Calculated properties

Task: estimate the PET-MAD-S 1.6 (machine-learned potential) result for Sr3MoO6 [C2/m, monoclinic] (ε_[010] = -1.5%, uniaxial).
Answer: E_strained − E_unstrained 1.235 meV/atom and tension-positive uniaxial stress -1.796 GPa

Q: What does HSE06 give for Na2MgHgF6 [R3, rhombohedral] (ordered R3 structure with 50% unlike-atom pairs)?
A: The E_rel (reference: R3 ordering, 100% unlike pairs) is 6.106 meV/atom.

Q: What does r²SCAN give for KNiAu3C6N6 [P312]?
A: The net magnetization is 0.12 μ_B/atom.

Task: estimate the r²SCAN result for AgSbS2 [P4mm, tetragonal].
Answer: unit-cell edge length a 3.875 Å, cell length c 5.896 Å, ρ 5.510 g/cc and average nearest-neighbor distance 2.487 Å
In experiments on AgSbS2 (miargyrite, C2/c), the density is 5.29 g/cm³ (X-ray density from unit cell).

Q: What does r²SCAN give for Ba3CaIr2O8 [P-3m1]?
A: The ρ is 6.879 g/cc, the average nearest-neighbor distance is 2.114 Å, the unit-cell edge length a is 5.814 Å, the cell length c is 7.953 Å and the Ir-site bond length averaged over the 4 nearest neighbours is 1.921 Å.

Q: What does GGA-PBEsol give for KAsHf2O6 [Amm2, orthorhombic] (external pressure of 6 GPa)?
A: The volume is 13.2 Å^3/atom.

Q: What does HSE06 give for Mg2Cu4SiGeS6Se2 [Cm] (at 10 GPa)?
A: The calculated energy band gap is 2.48 eV.

Task: estimate the HSE06 result for Cu5In2 [Cccm, orthorhombic].
Answer: calculated energy band gap 0.00 eV